Relaxed structures from a DFT study of Ti on Si's site at the Si core of the 30° Shockley partial in SiC (F-43m)

They can include metastable forms and reference structures, such as a clean host or a free molecule. Learned potentials proposed many of the starting structures, and made any amorphous part.

The defect in the dipole's cell (C288Si287Ti), relaxed in r2SCAN:
576
Lattice="16.4965 -15.1155 0.7512 15.6266 15.1155 -0.6638 0 0 12.3218" pbc="T T T"
C 9.608 7.229 -0.272
Si 20.339 5.347 -0.164
C 20.32 7.226 -0.171
Si 11.404 7.853 -0.188
Si 22.09 7.863 -0.229
C 11.424 9.748 -0.168
C 16.848 2.197 -0.054
Si 13.27 2.825 -0.09
Si 18.61 2.831 -0.079
C 13.222 4.71 -0.141
C 18.57 4.714 -0.122
Si 15.002 5.337 -0.12
C 14.986 7.224 -0.131
Si 16.766 7.85 -0.127
C 16.771 9.736 -0.103
Si 13.22 10.37 -0.107
Si 18.548 10.361 -0.122
C 18.569 12.247 -0.071
Si 11.666 0.3 0.041
Si 16.933 0.311 0.033
C 13.269 12.261 -0.038
Si 15.068 12.898 -0.019
C 9.973 -0.363 0.114
Si 9.987 -2.252 0.228
Si 20.633 -2.188 0.182
C 22.52 -5.333 0.318
C 24.323 -2.76 0.334
Si 8.252 -4.815 0.366
Si 24.316 -4.682 0.388
C 8.272 -2.995 0.36
C 6.461 -5.389 0.452
Si 4.706 -2.234 0.548
Si 26.154 -2.179 0.653
C 4.736 -0.337 0.658
Si 3.049 0.319 0.744
C 31.686 -0.322 0.843
Si 29.932 0.318 0.894
C 3.239 2.21 0.913
C 26.315 -0.294 0.958
Si 5.059 2.821 0.974
C 24.829 2.297 1.092
Si 26.555 2.891 1.098
C 5.099 4.714 1.058
C 26.553 4.765 1.161
Si 6.904 5.319 1.19
Si 8.708 7.872 1.242
C 7.368 -0.502 1.26
C 8.785 2.145 1.317
C 10.524 4.702 1.329
Si 22.999 5.387 1.286
C 22.982 7.259 1.29
Si 10.564 2.809 1.385
Si 21.263 2.845 1.403
C 15.902 4.71 1.429
C 21.236 4.728 1.369
Si 12.313 5.334 1.382
Si 17.676 5.339 1.419
C 12.304 7.225 1.366
C 17.657 7.223 1.409
Si 19.432 7.849 1.381
Si 14.092 7.851 1.406
C 14.106 9.741 1.432
C 19.43 9.73 1.4
Si 15.892 10.369 1.448
C 23.095 -0.311 1.5
C 14.178 2.195 1.474
C 19.505 2.203 1.464
Si 15.948 2.825 1.475
C 15.934 12.259 1.509
Si 17.721 12.894 1.496
C 12.523 -0.325 1.619
C 17.841 -0.32 1.585
Si 9 0.269 1.57
Si 14.277 0.309 1.583
Si 19.596 0.317 1.555
Si 24.735 0.537 1.554
C 14.406 -12.902 1.689
Si 16.189 -12.272 1.67
C 16.234 -10.382 1.729
Si 18.02 -9.755 1.742
Si 16.22 -4.72 1.738
C 16.171 -2.835 1.688
Si 12.608 -2.21 1.706
Si 17.94 -2.205 1.685
Si 12.696 -9.735 1.774
C 12.694 -7.855 1.794
C 18.033 -7.864 1.764
Si 14.467 -7.231 1.764
Si 19.821 -7.239 1.8
C 14.446 -5.347 1.752
C 19.811 -5.348 1.782
Si 10.888 -4.734 1.815
Si 21.598 -4.714 1.83
C 10.854 -2.853 1.78
C 21.557 -2.825 1.766
Si 7.358 -2.304 1.84
Si 23.335 -2.163 1.787
C 23.416 -7.886 1.919
Si 9.137 -7.248 1.895
C 9.124 -5.379 1.908
C 25.22 -5.331 1.965
Si 5.575 -4.764 2.009
C 5.589 -2.892 2.037
Si 27.026 -4.729 2.112
Si 5.798 0.274 2.114
C 27.067 -2.837 2.188
Si 28.885 -2.217 2.262
C 2.191 -0.326 2.277
Si 0.444 0.315 2.326
C 29.032 -0.321 2.413
Si 27.301 0.325 2.499
C 5.989 2.154 2.505
C 27.375 2.227 2.639
Si 25.672 5.389 2.728
Si 7.816 2.744 2.78
Ti 23.923 2.855 2.802
C 7.813 4.664 2.767
C 23.89 4.86 2.82
Si 9.606 5.32 2.842
C 9.608 7.228 2.809
C 13.218 4.707 2.94
Si 20.342 5.347 2.917
C 14.986 7.223 2.949
C 20.323 7.228 2.909
Si 11.403 7.854 2.893
Si 22.095 7.865 2.852
C 11.421 9.75 2.914
C 11.481 2.184 2.967
C 16.852 2.196 3.027
C 22.057 2.174 2.968
Si 13.264 2.819 2.992
Si 18.614 2.83 3.005
C 18.573 4.714 2.959
Si 15.001 5.335 2.961
Si 16.768 7.851 2.954
C 16.777 9.74 2.977
Si 13.217 10.371 2.975
Si 18.558 10.366 2.957
C 13.26 12.263 3.046
C 18.6 12.258 3.007
C 15.188 -0.321 3.129
C 20.47 -0.332 3.123
Si 11.583 0.302 3.134
Si 16.941 0.311 3.111
Si 22.204 0.31 3.05
Si 15.058 12.897 3.063
C 17.063 -12.904 3.199
Si 13.532 -12.264 3.249
Si 18.858 -12.275 3.212
C 13.51 -2.84 3.245
Si 15.27 -2.206 3.217
C 9.79 -0.343 3.215
C 13.57 -10.375 3.301
C 18.907 -10.384 3.283
Si 20.703 -9.763 3.338
Si 15.349 -9.749 3.279
C 15.356 -7.861 3.301
Si 11.808 -7.231 3.347
Si 17.136 -7.236 3.301
C 11.788 -5.354 3.34
C 17.118 -5.35 3.288
Si 13.553 -4.722 3.293
Si 18.899 -4.724 3.305
C 18.847 -2.841 3.251
Si 9.943 -2.22 3.313
Si 20.621 -2.207 3.267
C 10.042 -7.859 3.407
C 20.722 -7.866 3.355
Si 22.517 -7.24 3.432
C 22.521 -5.331 3.399
C 24.329 -2.753 3.411
C 6.455 -5.375 3.534
Si 8.217 -4.737 3.452
Si 24.317 -4.68 3.467
C 8.179 -2.818 3.452
Si 4.768 -2.243 3.623
Si 26.176 -2.188 3.726
C 4.948 -0.349 3.714
Si 3.148 0.303 3.806
C 31.656 -0.323 3.929
C 26.405 -0.315 4.029
Si 29.909 0.319 3.985
Si 24.759 0.541 3.988
C 3.263 2.198 3.986
Si 5.074 2.81 4.047
C 5.105 4.708 4.131
Si 26.553 2.906 4.232
C 26.556 4.773 4.251
Si 6.907 5.318 4.266
Si 8.708 7.873 4.321
C 8.75 2.127 4.417
C 10.517 4.693 4.412
Si 22.993 5.387 4.377
C 12.302 7.222 4.445
C 22.979 7.259 4.38
C 24.827 2.302 4.481
Si 10.551 2.796 4.472
Si 21.244 2.842 4.504
C 15.902 4.71 4.508
C 21.23 4.726 4.45
Si 12.31 5.329 4.463
Si 17.676 5.338 4.499
C 17.656 7.222 4.489
Si 14.091 7.849 4.486
Si 19.431 7.848 4.461
C 14.106 9.74 4.511
C 19.427 9.728 4.483
Si 15.893 10.368 4.526
C 23.187 -0.281 4.598
Si 14.281 0.308 4.645
Si 19.58 0.316 4.645
C 14.179 2.194 4.552
C 19.491 2.202 4.561
Si 15.949 2.824 4.555
C 15.936 12.259 4.582
Si 17.723 12.895 4.567
C 12.53 -0.328 4.667
C 17.83 -0.321 4.671
C 14.398 -12.901 4.77
Si 16.184 -12.27 4.75
C 16.231 -10.38 4.81
Si 18.018 -9.752 4.822
C 18.033 -7.861 4.845
Si 14.467 -7.23 4.847
C 14.446 -5.347 4.835
Si 16.218 -4.721 4.821
C 10.855 -2.858 4.835
C 16.168 -2.836 4.772
C 21.57 -2.814 4.846
Si 12.608 -2.213 4.773
Si 17.936 -2.206 4.768
Si 8.927 0.261 4.822
Si 12.699 -9.732 4.86
C 12.695 -7.853 4.879
Si 19.821 -7.236 4.882
C 19.814 -5.344 4.862
Si 10.888 -4.738 4.882
Si 21.603 -4.708 4.911
Si 23.36 -2.146 4.875
C 23.417 -7.886 4.998
Si 9.135 -7.252 4.955
C 9.125 -5.384 4.954
C 25.218 -5.33 5.046
Si 5.572 -4.769 5.1
C 5.576 -2.901 5.149
Si 7.336 -2.297 5.102
Si 27.023 -4.726 5.197
C 27.059 -2.831 5.279
Si 28.877 -2.209 5.349
C 2.203 -0.324 5.321
Si 0.452 0.315 5.381
Si 5.721 0.291 5.367
C 29.001 -0.315 5.513
Si 27.246 0.342 5.597
C 5.957 2.178 5.603
C 7.34 -0.49 5.681
C 27.398 2.232 5.737
C 7.808 4.673 5.848
Si 25.655 5.388 5.812
Si 7.798 2.76 5.871
Si 23.885 2.915 5.933
C 23.877 4.784 5.899
Si 9.605 5.322 5.923
C 9.608 7.23 5.889
Si 22.089 7.863 5.934
C 11.498 2.185 6.046
C 22.152 2.226 6.03
C 13.222 4.71 6.02
C 18.568 4.714 6.041
Si 15.002 5.337 6.041
Si 20.337 5.347 5.997
C 14.986 7.223 6.03
C 20.319 7.226 5.99
Si 16.766 7.85 6.034
Si 11.404 7.854 5.972
C 11.423 9.75 5.992
Si 18.548 10.361 6.038
Si 22.251 0.344 6.109
C 16.844 2.196 6.112
Si 13.27 2.825 6.071
Si 18.604 2.83 6.09
C 16.771 9.736 6.057
Si 13.22 10.371 6.053
C 18.569 12.247 6.089
C 13.268 12.262 6.122
Si 15.068 12.898 6.141
C 15.171 -0.321 6.213
C 20.498 -0.305 6.186
Si 11.666 0.3 6.202
Si 16.931 0.31 6.195
C 17.066 -12.904 6.273
Si 13.541 -12.264 6.337
Si 18.863 -12.276 6.286
C 13.499 -2.837 6.327
C 18.855 -2.831 6.329
Si 15.263 -2.206 6.298
Si 20.63 -2.189 6.342
C 9.973 -0.363 6.276
C 13.573 -10.375 6.384
C 18.909 -10.385 6.357
Si 20.705 -9.767 6.415
Si 15.351 -9.748 6.361
C 15.358 -7.861 6.382
C 20.723 -7.869 6.434
Si 11.798 -7.231 6.429
Si 17.138 -7.234 6.382
C 11.776 -5.351 6.422
C 17.122 -5.347 6.368
Si 13.546 -4.721 6.374
Si 18.902 -4.719 6.385
Si 9.987 -2.253 6.389
C 10.023 -7.853 6.489
Si 22.517 -7.242 6.511
C 22.52 -5.334 6.48
Si 8.252 -4.816 6.526
Si 24.315 -4.682 6.549
C 8.273 -2.995 6.521
C 24.32 -2.76 6.496
C 6.461 -5.389 6.614
Si 4.706 -2.234 6.708
Si 26.149 -2.171 6.812
C 4.736 -0.337 6.819
Si 3.049 0.319 6.904
C 31.684 -0.322 7.002
C 26.302 -0.281 7.11
Si 29.93 0.318 7.053
C 3.24 2.21 7.073
Si 5.06 2.821 7.135
C 5.1 4.714 7.219
Si 26.525 2.896 7.297
C 26.546 4.766 7.328
C 7.368 -0.502 7.42
C 24.751 2.354 7.44
Si 6.905 5.319 7.351
Si 8.709 7.873 7.403
C 8.785 2.145 7.478
Si 10.564 2.81 7.546
C 10.524 4.702 7.49
C 21.231 4.73 7.53
Si 12.313 5.334 7.543
Si 22.99 5.396 7.451
C 12.304 7.226 7.526
C 22.98 7.261 7.457
Si 19.431 7.851 7.541
C 14.176 2.195 7.636
C 19.508 2.205 7.632
Si 15.945 2.825 7.638
Si 21.263 2.847 7.571
C 15.9 4.711 7.59
Si 17.674 5.34 7.58
C 17.656 7.224 7.57
Si 14.092 7.852 7.567
C 14.106 9.742 7.593
C 19.429 9.731 7.56
Si 15.892 10.369 7.608
C 17.842 -0.318 7.747
C 23.085 -0.308 7.654
Si 9 0.269 7.731
Si 14.277 0.309 7.745
Si 19.597 0.32 7.716
C 15.934 12.259 7.669
Si 17.721 12.894 7.657
Si 16.193 -12.272 7.831
C 16.171 -2.834 7.85
Si 17.941 -2.203 7.846
C 12.522 -0.326 7.781
Si 24.726 0.531 7.753
C 14.412 -12.902 7.852
C 16.235 -10.381 7.89
Si 18.021 -9.754 7.903
Si 12.693 -9.736 7.938
C 18.034 -7.864 7.926
Si 14.466 -7.231 7.925
C 14.446 -5.347 7.913
C 19.811 -5.346 7.943
Si 16.219 -4.719 7.899
C 10.854 -2.853 7.941
C 21.556 -2.822 7.927
Si 12.608 -2.21 7.867
Si 23.333 -2.157 7.948
C 12.691 -7.856 7.956
Si 19.821 -7.238 7.961
Si 10.887 -4.735 7.976
Si 21.598 -4.712 7.991
Si 7.358 -2.304 8.001
C 23.416 -7.885 8.08
Si 9.134 -7.246 8.056
C 9.124 -5.379 8.069
C 25.22 -5.33 8.126
Si 5.574 -4.762 8.169
C 5.588 -2.891 8.198
Si 27.026 -4.725 8.272
C 27.066 -2.831 8.347
Si 5.798 0.274 8.275
Si 28.885 -2.215 8.422
C 2.191 -0.326 8.437
Si 0.445 0.315 8.485
C 29.033 -0.321 8.573
Si 27.3 0.326 8.66
C 5.99 2.154 8.665
C 27.387 2.226 8.799
Si 7.817 2.745 8.941
C 7.814 4.664 8.928
Si 25.66 5.388 8.89
Si 23.886 2.958 8.982
C 23.873 4.809 8.976
Si 9.607 5.321 9.002
C 9.608 7.229 8.969
Si 22.092 7.871 9.013
C 11.48 2.184 9.129
C 22.16 2.228 9.107
C 13.218 4.707 9.101
C 18.571 4.716 9.12
Si 15 5.336 9.122
Si 20.339 5.351 9.077
C 14.986 7.224 9.11
C 20.322 7.232 9.07
Si 11.404 7.855 9.053
Si 16.768 7.852 9.115
C 16.777 9.741 9.138
C 11.421 9.752 9.073
Si 13.217 10.372 9.135
Si 18.558 10.367 9.118
Si 22.223 0.336 9.205
C 16.852 2.198 9.189
Si 13.262 2.819 9.154
Si 18.614 2.832 9.165
C 13.261 12.264 9.206
C 18.6 12.259 9.168
Si 15.059 12.897 9.224
C 15.19 -0.321 9.29
C 20.485 -0.308 9.283
Si 11.583 0.302 9.295
Si 16.943 0.312 9.273
C 17.068 -12.904 9.359
Si 13.537 -12.265 9.408
Si 18.861 -12.275 9.372
C 18.909 -10.383 9.443
Si 15.35 -9.748 9.44
C 17.121 -5.346 9.449
C 13.51 -2.84 9.406
C 18.854 -2.832 9.411
Si 15.271 -2.206 9.378
Si 20.629 -2.193 9.427
C 9.789 -0.343 9.376
C 13.571 -10.375 9.461
Si 20.704 -9.762 9.499
C 15.356 -7.86 9.461
C 20.723 -7.864 9.516
Si 11.803 -7.235 9.509
Si 17.137 -7.234 9.462
C 11.786 -5.357 9.501
Si 13.552 -4.723 9.454
Si 18.902 -4.719 9.466
Si 9.943 -2.219 9.474
C 10.032 -7.864 9.569
Si 22.518 -7.238 9.592
C 22.523 -5.329 9.56
Si 8.217 -4.735 9.613
Si 24.319 -4.676 9.628
C 8.178 -2.817 9.613
C 24.332 -2.748 9.572
C 6.454 -5.371 9.695
Si 4.767 -2.242 9.784
Si 26.181 -2.183 9.89
C 4.947 -0.349 9.875
Si 3.148 0.303 9.967
C 31.658 -0.323 10.089
Si 29.912 0.318 10.144
Si 24.776 0.53 10.113
C 3.263 2.198 10.148
C 26.423 -0.315 10.205
Si 5.075 2.81 10.208
C 5.106 4.709 10.292
Si 26.544 2.903 10.37
C 26.554 4.772 10.407
Si 6.907 5.319 10.427
C 24.785 2.349 10.469
Si 22.99 5.398 10.533
C 22.98 7.263 10.535
Si 8.709 7.873 10.482
C 8.75 2.127 10.578
Si 10.55 2.796 10.633
Si 21.262 2.849 10.648
C 10.517 4.693 10.573
C 21.231 4.732 10.609
Si 12.309 5.33 10.624
C 12.302 7.222 10.606
Si 14.091 7.85 10.647
Si 19.43 7.849 10.623
C 19.427 9.729 10.645
C 14.179 2.195 10.712
C 19.508 2.206 10.71
Si 15.948 2.825 10.715
C 15.902 4.711 10.67
Si 17.676 5.339 10.66
C 17.656 7.223 10.65
C 14.106 9.74 10.672
Si 15.893 10.369 10.687
C 15.936 12.259 10.744
Si 17.723 12.895 10.729
C 12.53 -0.328 10.828
C 17.836 -0.318 10.832
C 23.2 -0.27 10.76
Si 14.281 0.309 10.806
Si 19.588 0.321 10.806
C 14.408 -12.902 10.926
Si 16.189 -12.27 10.909
C 16.171 -2.834 10.933
Si 12.608 -2.213 10.934
Si 17.939 -2.202 10.929
C 16.234 -10.379 10.97
Si 18.019 -9.75 10.983
Si 12.697 -9.733 11.019
C 12.694 -7.853 11.039
C 18.034 -7.86 11.006
Si 14.467 -7.23 11.007
Si 19.822 -7.234 11.042
C 14.446 -5.346 10.996
C 19.816 -5.341 11.023
Si 10.888 -4.737 11.043
Si 16.22 -4.719 10.981
C 10.855 -2.858 10.996
C 21.575 -2.808 11.006
Si 23.365 -2.139 11.035
Si 8.927 0.262 10.983
Si 9.135 -7.248 11.118
C 9.125 -5.382 11.115
Si 21.605 -4.704 11.071
C 23.417 -7.886 11.159
C 25.219 -5.33 11.206
Si 5.571 -4.767 11.262
C 5.576 -2.9 11.311
Si 7.336 -2.297 11.263
Si 27.025 -4.727 11.358
C 27.063 -2.834 11.441
Si 28.88 -2.21 11.511
C 2.204 -0.324 11.482
Si 0.452 0.315 11.542
Si 5.72 0.291 11.528
C 29.011 -0.317 11.677
C 7.34 -0.49 11.842
Si 27.258 0.338 11.76
C 5.957 2.178 11.764
C 27.409 2.229 11.867
Si 7.797 2.76 12.033
Si 23.899 2.914 12.007
C 7.808 4.673 12.009
C 23.881 4.784 12.044
Si 25.659 5.389 11.968
Si 9.604 5.322 12.084
C 11.498 2.185 12.207
C 22.162 2.229 12.179
C 20.506 -0.303 12.349
Si 22.261 0.346 12.268
C 17.067 -12.904 12.434
Si 18.863 -12.276 12.447
C 15.172 -0.32 12.373
Si 13.546 -12.265 12.484
C 13.575 -10.375 12.541
C 18.909 -10.384 12.518
Si 15.352 -9.748 12.52
C 15.359 -7.86 12.542
Si 17.138 -7.233 12.543
C 17.123 -5.346 12.529
Si 13.547 -4.72 12.535
Si 18.904 -4.718 12.546
C 13.499 -2.836 12.487
C 18.858 -2.83 12.49
Si 15.264 -2.205 12.459
Si 20.705 -9.767 12.576
C 10.024 -7.852 12.649
C 20.723 -7.869 12.595
Si 11.799 -7.231 12.59
C 11.777 -5.35 12.582
Si 22.517 -7.242 12.672
